Relaxed structures from a DFT study of Ga on Si's site at the Si core of the Frank partial of vacancy type in SiC (P63mc)

They can include metastable forms and reference structures, such as a clean host or a free molecule. Learned potentials proposed many of the starting structures, and made any amorphous part.

The defect in the dipole's cell (C360GaSi359, charge +1), relaxed in r2SCAN:
720
Lattice="15.9459 -19.0004 0.0069 16.0182 19.0004 0.1043 0 0 12.3107" pbc="T T T"
C 14.194 -6.491 0.046
C 19.478 -6.551 0.062
Si 15.979 -5.932 0.06
Si 21.231 -5.873 0.068
C 16.027 -4.061 0.09
C 21.24 -4.01 0.084
C 10.71 -3.708 0.061
Si 17.789 -3.441 0.092
Si 12.548 -3.336 0.092
Si 22.973 -3.342 0.088
C 17.867 -1.566 0.121
C 23.075 -1.476 0.123
Si 16.126 -0.936 0.136
Si 21.303 -0.937 0.118
C 28.168 -0.345 0.126
C 21.23 0.902 0.109
Si 19.507 1.553 0.122
C 8.991 2.865 0.115
C 24.692 3.132 0.101
C 14.293 3.411 0.146
C 19.486 3.422 0.111
Si 10.734 3.747 0.145
Si 21.241 3.99 0.093
Si 16.029 4.058 0.13
C 10.69 5.606 0.109
Si 7.121 5.748 0.064
C 16.01 5.931 0.109
Si 12.457 6.377 0.11
Si 17.768 6.573 0.1
C 7.129 7.657 0.063
C 12.468 8.256 0.092
C 17.769 8.464 0.085
Si 10.661 8.685 0.084
Si 15.992 9.078 0.086
C 10.664 10.569 0.067
C 12.691 -1.511 0.168
Si 10.981 -0.869 0.222
C 16.125 0.93 0.163
Si 14.388 1.551 0.188
C 11.045 0.919 0.281
Si 24.323 1.358 0.277
Si 9.225 1.025 0.391
Si 6.362 0.231 1.224
C 8.001 -3.318 1.407
Si 4.465 -2.306 1.425
C 4.5 -0.357 1.353
C 16.792 -16.754 1.484
C 18.622 -14.2 1.524
C 13.234 -14.042 1.515
Si 15.037 -13.489 1.523
Si 20.411 -13.517 1.549
C 15.041 -11.572 1.547
C 9.73 -11.096 1.528
Si 13.285 -10.826 1.541
C 7.946 -8.386 1.506
Si 11.514 -8.148 1.541
C 6.168 -5.674 1.48
Si 7.972 -5.223 1.465
C 2.636 -2.903 1.456
Si 0.818 0.321 1.451
C 25.358 0.401 1.525
C 6.354 2.286 1.48
Si 2.674 2.879 1.477
C 20.404 -11.587 1.573
Si 18.61 -10.997 1.562
C 18.599 -9.098 1.578
C 13.265 -8.935 1.557
C 23.928 -8.743 1.601
Si 16.83 -8.459 1.574
Si 22.12 -8.308 1.594
C 16.843 -6.569 1.596
C 22.119 -6.439 1.605
C 11.519 -6.267 1.556
Si 18.608 -5.94 1.604
Si 13.338 -5.833 1.587
Si 23.87 -5.723 1.608
C 18.643 -4.066 1.626
C 13.397 -3.984 1.627
C 23.852 -3.905 1.613
Si 15.179 -3.42 1.633
Si 20.389 -3.409 1.629
Si 9.819 -3.01 1.603
Si 25.504 -2.989 1.604
C 29.132 -2.955 1.601
Si 24.218 -1.139 1.59
C 30.938 -0.314 1.586
Si 27.289 0.494 1.571
Si 22.172 1.537 1.575
C 27.38 2.505 1.598
Si 29.206 3.024 1.601
Si 8.041 3.309 1.629
C 22.079 3.379 1.638
Si 23.857 3.831 1.613
C 8.032 5.22 1.615
C 23.929 5.661 1.628
C 18.643 5.931 1.639
Si 25.75 6.012 1.616
Si 9.779 6.099 1.641
Si 15.124 6.538 1.645
Si 20.415 6.507 1.629
C 9.799 7.984 1.625
Si 7.985 8.376 1.604
C 15.124 8.424 1.628
C 20.42 8.389 1.618
Si 23.993 8.728 1.618
Si 13.329 8.943 1.627
Si 18.656 9.077 1.62
C 13.32 10.844 1.611
C 18.645 10.975 1.607
Si 11.512 11.303 1.602
Si 22.204 11.418 1.604
Si 16.862 11.631 1.607
C 11.497 13.226 1.591
C 16.847 13.553 1.593
Si 13.23 14.079 1.598
Si 18.645 14.172 1.584
Si 14.994 16.743 1.581
C 15.274 -1.555 1.673
C 20.474 -1.543 1.664
Si 13.547 -0.916 1.705
Si 18.72 -0.939 1.664
C 13.568 0.926 1.736
C 18.721 0.929 1.688
Si 16.968 1.564 1.695
C 11.68 3.322 1.695
C 16.899 3.439 1.669
Si 13.409 3.991 1.681
Si 18.642 4.057 1.655
C 13.372 5.842 1.651
C 9.951 -1.179 1.79
Si 11.829 1.508 1.794
C 8.766 -0.069 2.04
C 7.287 -0.56 2.61
Si 7.185 -2.51 2.902
Si 3.58 0.305 2.929
C 14.055 -16.695 3.031
Si 15.888 -16.098 3.03
Si 8.848 -7.846 3.044
C 8.834 -5.949 3.021
Si 5.317 -4.946 3.012
C 5.351 -3.003 2.973
C 1.737 -0.327 2.976
C 3.593 2.237 3.007
Si 5.411 2.909 3.029
C 15.918 -14.174 3.057
Si 17.719 -13.556 3.067
Si 12.383 -13.308 3.058
C 17.719 -11.638 3.094
C 12.377 -11.395 3.076
Si 15.945 -10.97 3.09
Si 21.267 -10.886 3.121
Si 10.636 -10.567 3.068
C 15.936 -9.076 3.107
C 21.254 -8.997 3.127
C 10.601 -8.679 3.075
Si 14.179 -8.368 3.101
Si 19.474 -8.436 3.123
Si 24.802 -8.045 3.144
C 14.195 -6.491 3.123
C 19.482 -6.547 3.14
C 24.806 -6.173 3.145
Si 15.98 -5.932 3.137
Si 21.237 -5.869 3.145
Si 10.662 -5.571 3.094
Si 26.528 -5.272 3.144
C 10.709 -3.708 3.139
Si 22.999 -3.331 3.147
C 26.502 -3.334 3.142
Si 28.184 -2.35 3.134
C 23.177 -1.419 3.146
C 28.113 -0.279 3.126
Si 30.002 0.349 3.12
Si 24.796 1.236 3.069
C 24.655 3.04 3.143
Si 26.58 3.313 3.145
C 5.387 4.872 3.08
Si 7.121 5.747 3.142
C 7.13 7.656 3.141
C 10.667 10.565 3.145
C 21.306 10.849 3.145
C 15.978 10.979 3.149
Si 14.179 11.548 3.148
Si 19.541 11.587 3.143
C 14.155 13.486 3.138
C 19.533 13.506 3.126
Si 15.938 14.181 3.131
C 15.918 16.111 3.119
Si 17.742 16.748 3.1
C 16.028 -4.061 3.167
C 21.257 -3.998 3.159
Si 17.789 -3.439 3.168
Si 12.547 -3.337 3.169
C 17.866 -1.565 3.196
C 12.689 -1.512 3.245
Si 16.127 -0.937 3.211
Si 21.383 -0.913 3.181
C 16.132 0.929 3.231
C 21.416 0.932 3.22
Si 19.599 1.561 3.214
C 8.991 2.866 3.193
C 14.295 3.41 3.222
C 19.5 3.424 3.196
Si 10.734 3.747 3.222
Si 21.247 3.994 3.19
Si 16.031 4.058 3.205
C 26.585 5.227 3.155
C 10.69 5.606 3.187
C 16.011 5.93 3.184
C 21.278 5.852 3.173
Si 23.07 6.343 3.161
Si 12.458 6.375 3.187
Si 17.769 6.572 3.176
C 23.076 8.211 3.158
C 12.47 8.254 3.169
C 17.77 8.463 3.161
Si 10.663 8.682 3.162
Si 21.32 8.961 3.155
Si 15.993 9.077 3.163
Si 10.979 -0.869 3.299
Si 14.392 1.551 3.26
C 11.044 0.919 3.357
Si 9.224 1.025 3.468
Si 6.363 0.231 4.303
C 4.503 -0.357 4.432
Si 7.972 -5.223 4.542
C 8.001 -3.318 4.485
C 2.638 -2.904 4.534
Si 4.466 -2.306 4.503
Si 0.809 0.321 4.526
C 16.792 -16.755 4.563
C 18.622 -14.201 4.602
C 13.236 -14.042 4.593
Si 15.037 -13.489 4.599
Si 20.411 -13.518 4.627
C 15.042 -11.572 4.623
C 9.73 -11.102 4.603
Si 18.61 -10.997 4.64
Si 13.285 -10.827 4.619
C 13.265 -8.935 4.632
C 7.947 -8.383 4.584
Si 11.514 -8.147 4.618
C 11.519 -6.266 4.633
C 6.168 -5.674 4.558
C 25.351 0.42 4.611
C 6.354 2.286 4.558
Si 2.674 2.878 4.556
C 20.403 -11.588 4.651
C 18.599 -9.097 4.656
C 23.927 -8.748 4.68
Si 16.831 -8.458 4.652
Si 22.12 -8.309 4.671
C 16.845 -6.568 4.673
C 22.12 -6.438 4.682
Si 18.61 -5.938 4.681
Si 13.338 -5.833 4.663
Si 23.869 -5.719 4.683
C 18.648 -4.062 4.7
C 13.396 -3.984 4.703
C 23.85 -3.894 4.686
Si 15.178 -3.419 4.709
Si 20.397 -3.401 4.698
Si 9.819 -3.011 4.681
Si 25.508 -2.99 4.684
C 29.124 -2.943 4.673
C 15.27 -1.555 4.746
C 20.5 -1.532 4.713
Si 24.238 -1.127 4.674
Si 18.734 -0.937 4.727
C 30.915 -0.311 4.655
Si 27.272 0.508 4.655
C 18.731 0.93 4.743
C 27.381 2.512 4.681
Si 29.207 3.026 4.68
Si 8.041 3.309 4.707
C 16.897 3.439 4.744
C 22.087 3.36 4.742
Si 23.865 3.798 4.707
Si 18.638 4.058 4.734
C 8.032 5.22 4.693
C 23.932 5.64 4.686
C 13.372 5.842 4.729
C 18.64 5.932 4.716
Si 25.75 6.002 4.703
Si 9.779 6.098 4.718
Si 15.125 6.537 4.721
Si 20.41 6.516 4.707
C 9.8 7.983 4.703
Si 7.984 8.373 4.683
C 15.125 8.422 4.705
C 20.417 8.394 4.695
Si 23.994 8.731 4.695
Si 13.331 8.94 4.705
Si 18.655 9.079 4.697
C 13.322 10.839 4.689
C 18.644 10.976 4.685
Si 11.514 11.296 4.684
Si 22.204 11.418 4.682
Si 16.862 11.63 4.685
C 11.501 13.215 4.678
C 16.848 13.551 4.671
Si 13.228 14.078 4.674
Si 18.645 14.172 4.662
Si 14.988 16.747 4.657
Si 13.545 -0.915 4.779
C 13.568 0.926 4.807
Si 16.973 1.564 4.756
C 11.68 3.323 4.771
Si 13.409 3.991 4.757
C 9.951 -1.179 4.868
Si 11.828 1.508 4.869
Si 22.196 1.518 4.883
C 8.766 -0.069 5.118
C 7.287 -0.561 5.688
Si 7.185 -2.51 5.98
C 1.735 -0.327 6.049
Si 3.579 0.305 6.005
C 14.049 -16.696 6.111
Si 15.884 -16.099 6.109
C 15.916 -14.175 6.135
Si 17.717 -13.557 6.145
Si 12.385 -13.298 6.137
Si 10.638 -10.567 6.145
Si 8.848 -7.846 6.123
C 8.834 -5.949 6.099
Si 5.317 -4.947 6.09
C 5.352 -3.003 6.051
Si 24.483 1.268 6.051
C 3.593 2.237 6.085
Si 5.41 2.909 6.107
C 17.718 -11.638 6.172
C 12.383 -11.387 6.155
Si 15.944 -10.971 6.167
Si 21.267 -10.886 6.199
C 15.936 -9.076 6.184
C 21.253 -8.997 6.205
C 10.601 -8.678 6.151
Si 14.178 -8.369 6.177
Si 19.474 -8.437 6.2
Si 24.802 -8.044 6.221
C 14.195 -6.491 6.199
C 19.481 -6.547 6.217
C 24.805 -6.173 6.22
Si 15.98 -5.932 6.214
Si 21.235 -5.869 6.221
Si 10.662 -5.571 6.171
Si 26.526 -5.271 6.225
C 16.028 -4.061 6.242
C 21.251 -3.999 6.232
C 10.71 -3.708 6.216
Si 17.788 -3.44 6.241
Si 12.548 -3.336 6.246
Si 22.99 -3.323 6.222
C 26.498 -3.335 6.224
Si 28.174 -2.348 6.21
C 23.153 -1.414 6.213
C 28.082 -0.279 6.19
Si 29.985 0.351 6.194
C 24.702 3.091 6.218
Si 26.552 3.323 6.229
C 5.387 4.872 6.158
C 26.602 5.244 6.233
Si 7.121 5.747 6.22
C 21.27 5.861 6.246
Si 23.068 6.34 6.228
C 7.129 7.655 6.22
C 23.076 8.209 6.229
C 12.47 8.254 6.247
C 17.77 8.464 6.239
Si 10.663 8.682 6.241
Si 21.32 8.961 6.232
Si 15.993 9.077 6.241
C 10.667 10.565 6.225
C 21.306 10.848 6.223
C 15.978 10.979 6.226
Si 14.179 11.548 6.225
Si 19.541 11.587 6.221
C 14.155 13.486 6.213
C 19.533 13.506 6.204
Si 15.937 14.181 6.207
C 15.916 16.111 6.192
Si 17.741 16.747 6.176
C 17.864 -1.565 6.258
C 12.69 -1.511 6.322
Si 16.125 -0.935 6.28
Si 21.347 -0.917 6.267
C 16.128 0.931 6.296
Si 14.389 1.551 6.33
Si 19.524 1.555 6.308
C 8.991 2.866 6.27
C 14.293 3.411 6.298
C 19.482 3.425 6.276
Si 10.734 3.747 6.299
Si 21.23 4.007 6.268
Si 16.029 4.058 6.282
C 10.69 5.606 6.265
C 16.01 5.931 6.262
Si 12.458 6.375 6.264
Si 17.768 6.573 6.254
Si 10.98 -0.869 6.376
C 11.044 0.919 6.433
C 21.258 0.915 6.353
Si 9.225 1.025 6.545
Si 6.362 0.231 7.38
C 4.501 -0.357 7.509
C 16.789 -16.755 7.641
C 6.168 -5.674 7.636
Si 7.973 -5.223 7.62
C 8.002 -3.318 7.563
C 2.636 -2.903 7.611
Si 4.465 -2.306 7.581
Si 0.811 0.321 7.598
C 6.354 2.286 7.636
Si 2.672 2.878 7.633
C 18.621 -14.201 7.68
C 13.232 -14.042 7.671
Si 15.034 -13.49 7.678
Si 20.41 -13.518 7.705
C 15.042 -11.573 7.701
C 20.403 -11.587 7.73
C 9.73 -11.094 7.679
Si 18.609 -10.998 7.717
Si 13.287 -10.823 7.697
C 18.598 -9.098 7.733
C 13.266 -8.932 7.71
Si 16.829 -8.46 7.729
C 7.946 -8.386 7.661
Si 22.119 -8.307 7.748
Si 11.514 -8.147 7.696
C 11.519 -6.266 7.711
Si 13.338 -5.833 7.741
C 29.126 -2.953 7.741
C 30.924 -0.315 7.718
C 25.241 0.45 7.685
Si 27.196 0.516 7.719
C 16.848 13.552 7.748
Si 13.228 14.08 7.749
Si 18.645 14.172 7.739
Si 14.988 16.742 7.729
C 23.927 -8.743 7.759
C 16.841 -6.571 7.75
C 22.118 -6.439 7.758
Si 18.605 -5.942 7.758
Si 23.867 -5.719 7.755
C 18.637 -4.069 7.776
C 13.397 -3.984 7.781
C 23.844 -3.901 7.755
Si 15.179 -3.419 7.786
Si 20.382 -3.416 7.772
Si 9.82 -3.01 7.759
Si 25.491 -2.975 7.761
C 15.275 -1.554 7.822
C 20.453 -1.556 7.778
Si 24.2 -1.119 7.753
Si 18.703 -0.939 7.8
C 18.665 0.926 7.829
Si 16.937 1.564 7.838
C 27.366 2.51 7.757
Si 29.19 3.022 7.757
Si 8.041 3.309 7.784
C 11.679 3.322 7.849
C 16.888 3.44 7.823
C 22.071 3.386 7.801
Si 23.862 3.826 7.75
Si 13.408 3.991 7.834
Si 18.63 4.061 7.813
C 8.032 5.22 7.771
C 23.927 5.662 7.757
C 13.372 5.842 7.807
C 18.638 5.934 7.795
Si 25.752 6.013 7.772
Si 9.779 6.098 7.796
Si 15.124 6.538 7.799
Si 20.411 6.513 7.788
C 9.799 7.984 7.781
Si 7.984 8.376 7.761
C 15.124 8.424 7.783
C 20.418 8.393 7.775
Si 23.994 8.727 7.771
Si 13.329 8.942 7.783
Si 18.655 9.079 7.776
C 13.32 10.844 7.767
C 18.645 10.976 7.762
Si 11.512 11.303 7.765
Si 22.204 11.418 7.76
Si 16.861 11.631 7.762
C 11.496 13.226 7.762
C 9.952 -1.178 7.946
Si 13.547 -0.915 7.856
C 13.568 0.927 7.883
Si 11.828 1.508 7.945
Si 22.104 1.541 7.915
C 8.768 -0.069 8.195
C 7.288 -0.56 8.765
Si 24.278 1.357 9.029
C 5.351 -3.003 9.129
Si 7.185 -2.51 9.057
C 1.732 -0.327 9.126
Si 3.577 0.305 9.082
C 14.039 -16.699 9.188
Si 15.88 -16.1 9.186
C 15.915 -14.175 9.212
Si 17.717 -13.557 9.222
Si 12.379 -13.295 9.211
C 17.718 -11.639 9.25
C 12.383 -11.384 9.232
Si 15.944 -10.971 9.244
Si 10.637 -10.567 9.223
C 10.601 -8.678 9.23
Si 8.848 -7.848 9.2
C 8.834 -5.95 9.177
Si 10.662 -5.571 9.249
Si 5.317 -4.947 9.168
C 23.066 -1.474 9.247
C 28.115 -0.339 9.173
Si 29.998 0.34 9.248
C 3.593 2.237 9.162
Si 5.41 2.909 9.184
C 5.386 4.872 9.236
Si 21.267 -10.884 9.277
C 15.935 -9.076 9.262
C 21.254 -8.993 9.284
Si 14.178 -8.368 9.256
Si 19.472 -8.438 9.278
Si 24.8 -8.034 9.302
C 19.477 -6.551 9.296
C 14.194 -6.49 9.278
C 24.801 -6.156 9.301
Si 15.978 -5.933 9.292
Si 21.23 -5.874 9.298
Si 26.518 -5.246 9.307
C 16.025 -4.062 9.321
C 21.237 -4.013 9.309
C 10.711 -3.708 9.294
Si 17.786 -3.442 9.321
Si 12.549 -3.336 9.325
Si 22.968 -3.338 9.282
C 26.484 -3.296 9.307
Si 28.181 -2.339 9.27
C 17.86 -1.568 9.343
Si 21.293 -0.938 9.314
C 8.992 2.865 9.348
C 24.684 3.124 9.267
Si 26.528 3.337 9.285
Si 21.237 3.995 9.344
C 26.595 5.254 9.304
C 10.69 5.606 9.343
Si 7.121 5.748 9.298
C 16.008 5.932 9.341
C 21.272 5.852 9.331
Si 23.071 6.332 9.31
Si 12.458 6.376 9.342
Si 17.766 6.575 9.332
C 7.129 7.657 9.297
C 23.077 8.204 9.311
C 12.469 8.256 9.325
C 17.769 8.465 9.317
Si 10.66 8.685 9.318
Si 21.321 8.96 9.311
Si 15.992 9.079 9.319
C 10.663 10.569 9.303
C 21.306 10.848 9.301
C 15.977 10.981 9.304
Si 14.178 11.551 9.303
Si 19.541 11.587 9.298
C 14.154 13.491 9.291
C 19.533 13.506 9.281
Si 15.937 14.183 9.285
C 15.915 16.112 9.27
Si 17.739 16.748 9.253
C 12.693 -1.51 9.4
Si 16.121 -0.935 9.363
C 16.111 0.93 9.383
C 21.19 0.899 9.38
Si 14.379 1.551 9.413
Si 19.48 1.553 9.372
C 14.289 3.411 9.377
C 19.48 3.424 9.353
Si 10.735 3.747 9.378
Si 16.024 4.059 9.361
Si 10.982 -0.869 9.454
C 11.047 0.919 9.512
Si 9.226 1.025 9.623
Si 6.362 0.231 10.457
C 8.002 -3.318 10.64
C 4.501 -0.357 10.586
C 16.789 -16.755 10.717
C 13.234 -14.032 10.748
C 7.946 -8.386 10.739
C 6.168 -5.674 10.713
Si 7.973 -5.223 10.698
C 2.636 -2.903 10.689
Si 4.465 -2.306 10.658
Si 0.807 0.321 10.677
C 6.354 2.286 10.713
Si 2.672 2.878 10.71
C 18.621 -14.201 10.757
Si 15.037 -13.487 10.755
Si 20.41 -13.518 10.782
C 15.043 -11.571 10.779
C 20.403 -11.587 10.807
C 9.728 -11.1 10.759
Si 18.609 -10.998 10.795
Si 13.287 -10.822 10.773
C 18.597 -9.099 10.811
C 13.266 -8.932 10.789
C 23.927 -8.742 10.835
Si 16.829 -8.46 10.807
Si 22.123 -8.298 10.826
Si 11.514 -8.147 10.774
C 16.84 -6.571 10.829
C 22.125 -6.422 10.837
C 11.519 -6.266 10.789
Si 18.604 -5.943 10.836
Si 13.338 -5.833 10.819
Si 23.876 -5.68 10.837
C 23.855 -3.835 10.84
Si 9.82 -3.01 10.837
Si 25.491 -2.854 10.837
C 29.122 -2.936 10.823
Si 23.935 -1.05 10.835
C 30.913 -0.312 10.802
Ga 27.505 0.575 10.814
C 23.913 0.779 10.832
C 27.327 2.601 10.836
Si 29.189 3.041 10.834
Si 23.876 3.787 10.84
C 8.032 5.22 10.848
C 23.927 5.636 10.848
Si 7.984 8.377 10.838
Si 23.994 8.726 10.85
C 13.32 10.844 10.844
C 18.644 10.976 10.84
Si 11.512 11.306 10.839
Si 22.204 11.418 10.838
Si 16.861 11.632 10.84
C 11.499 13.227 10.83
C 16.847 13.553 10.826
Si 13.227 14.088 10.827
Si 18.645 14.172 10.817
Si 14.987 16.746 10.808
C 18.637 -4.069 10.857
C 13.397 -3.984 10.86
Si 15.179 -3.419 10.866
Si 20.384 -3.418 10.855
C 15.275 -1.554 10.906
C 20.463 -1.556 10.874
Si 13.548 -0.915 10.938
Si 18.706 -0.942 10.886
C 18.657 0.924 10.909
Si 22.083 1.454 10.88
Si 16.932 1.563 10.92
Si 8.042 3.309 10.862
C 11.679 3.322 10.928
C 22.096 3.314 10.872
C 16.886 3.44 10.901
Si 13.408 3.991 10.914
Si 18.628 4.061 10.888
C 13.372 5.843 10.885
C 18.638 5.934 10.872
Si 25.75 6.004 10.85
Si 9.779 6.099 10.874
Si 15.124 6.538 10.878
Si 20.41 6.515 10.863
C 9.798 7.984 10.858
C 15.124 8.424 10.861
C 20.418 8.394 10.852
Si 13.329 8.943 10.86
Si 18.655 9.079 10.853
C 9.953 -1.179 11.023
C 13.569 0.927 10.969
Si 11.829 1.508 11.027
C 8.768 -0.069 11.273
C 7.288 -0.56 11.843
Si 7.185 -2.51 12.135
Si 5.317 -4.946 12.245
C 5.351 -3.003 12.206
C 1.733 -0.326 12.204
Si 3.578 0.305 12.159
C 3.593 2.237 12.239
C 14.045 -16.699 12.262
Si 15.884 -16.099 12.262
C 15.916 -14.174 12.29
Si 17.718 -13.556 12.3
Si 12.381 -13.294 12.292
C 17.718 -11.638 12.328
C 12.384 -11.384 12.309
Si 15.944 -10.971 12.323
Si 10.637 -10.568 12.299
C 15.935 -9.076 12.341
C 10.6 -8.679 12.307
Si 14.178 -8.369 12.334
Si 8.848 -7.847 12.277
C 8.834 -5.95 12.254
Si 10.662 -5.571 12.327
Si 5.411 2.909 12.261
C 5.387 4.872 12.313
C 15.915 16.113 12.348
Si 17.74 16.748 12.331
Si 21.267 -10.883 12.353
C 21.254 -8.993 12.359
Si 19.473 -8.438 12.355
Si 24.8 -8.034 12.372
C 24.802 -6.157 12.372
Si 26.521 -5.248 12.367
C 26.491 -3.295 12.362
Si 28.196 -2.344 12.378
Si 30.022 0.338 12.369
Si 26.539 3.342 12.388
C 26.598 5.256 12.396
C 21.275 5.848 12.396
Si 23.071 6.332 12.387
C 23.077 8.204 12.389
Si 21.321 8.959 12.389
C 21.306 10.847 12.378
C 15.977 10.981 12.382
Si 14.178 11.551 12.379
Si 19.541 11.587 12.376
C 14.154 13.491 12.367
C 19.533 13.506 12.359
Si 15.937 14.183 12.363
